Compound	Case	Theory	Nearest-neighbor Mg–P distance (4 P atoms) [Å]	Mg–P stretching force constant for the 4 nearest P neighbors [eV/Å²]
zinc-blende indium(III) phosphide	Mg_{In} center, in the q = -1 charge state	DFT (PBEsol)	2.52	4.2